DFT results

compound, system, functional, remark, electronic reaction energy [eV], reaction free energy with each gas at 1 bar (200 °C) [eV], reaction free energy with each gas at 1 bar (300 °C) [eV], reaction free energy with each gas at 1 bar (400 °C) [eV]
"formation of solid molybdenum from MoCl5(g) and 5/3 (CH3)3CNH2(g) with evolution of 5/3 CH3C(CH2)CH3(g), 5/6 N2(g) and 5 HCl(g)", -, RPBE//rev-vdW-DF2, "this method missed its lab check, putting depositions too far uphill", 2.41, -1.47, -2.15, -2.82
reaction Ru(Me-amd)2(CO)2(g) + 5 CH3CH(CH3)OH(g) → Ru(s) + 5 CH3C(CH3)O(g) + 2 CH2CO(g) + 2 N2(g) + 6 CH4(g), "Me-amd: N,N'-dimethylacetamidinate", RPBE//rev-vdW-DF2, "this method missed its lab check, putting depositions too far uphill", -1.18, -8.72, -10.07, -11.42